At the DFT (r2SCAN) level, Ge6Se5Te (C2/m) shows a minimum first-shell coordination distance d_min of Ge of 2.617 Å and a d_max from Ge to its first coordination shell of 3.169 Å.
According to DFT (r2SCAN), CuGeSiP3 (Cm) has a minimum first-shell coordination distance d_min of Ge of 2.272 Å and a d_max from Ge to its first coordination shell of 2.443 Å.
According to hybrid DFT (HSE06), monoclinic Ag6Ge2O7 (#4) has a minimum first-shell coordination distance d_min of Ge of 1.733 Å and a d_max from Ge to its first coordination shell of 1.795 Å.
According to hybrid DFT (HSE06), monoclinic ordered Cu2ZnSn0.5Ge0.5Se4 (#5) (at a pressure of 0.5 GPa) has a minimum first-shell coordination distance d_min of Ge of 2.399 Å and a d_max from Ge to its first coordination shell of 2.400 Å.
At the DFT-PBEsol level, SnSi6C3Ge4 (Cm) shows a minimum first-shell coordination distance d_min of Ge of 2.307 Å and a d_max from Ge to its first coordination shell of 2.768 Å.
According to DFT-PBEsol, monoclinic Ge6PtS2Se5 (#12) has a minimum first-shell coordination distance d_min of Ge of 2.550 Å.
According to DFT (r2SCAN), SnSi4Ge4C (Cm) has a minimum first-shell coordination distance d_min of Ge of 2.362 Å and a d_max from Ge to its first coordination shell of 2.628 Å.
According to DFT (r2SCAN), monoclinic Ge5NbSiTi2 (#5) has a minimum first-shell coordination distance d_min of Ge of 2.618 Å and a d_max from Ge to its first coordination shell of 2.901 Å.
At the DFT (r2SCAN) level, monoclinic CoGeLa2Si (#8) shows a minimum first-shell coordination distance d_min of Ge of 2.464 Å and a d_max from Ge to its first coordination shell of 2.589 Å.
At the r2SCAN+rVV10 level, monoclinic ordered Sn0.5Ge0.5S0.5Se0.5 (#11) shows a minimum first-shell coordination distance d_min of Ge of 2.430 Å and a d_max from Ge to its first coordination shell of 2.586 Å.